Calculations on KNaZnO2 (C2/m) with r²SCAN yield a magnetic moment of 0.00 μ_B/atom.

Calculations on InSbS3 (Pnma) with HSE06+D3 yield a theoretical lowest direct bandgap of 2.16 eV, a theoretical electronic band gap Eg with SOC included of 2.01 eV, a D_calc of 4.91 g cm⁻³ and an energy above the lowest-energy combination of other phases of -12 meV per atom.

In the lab, ThSi (Pnma) shows a density of 9.03 g/cm³ (B27, calculated from lattice constants, X-ray). With r²SCAN, we obtain for FeB-type ThSi a D_calc of 8.86 g cm⁻³, an energy above the lowest-energy combination of other phases of -29 meV per atom, a cohesive energy of 6.02 eV/atom and a density of states at the Fermi level of 0.55 per eV per atom.

Calculations on Cs2WO4 (C2) with r²SCAN yield a heat of formation of -2.31 eV/atom.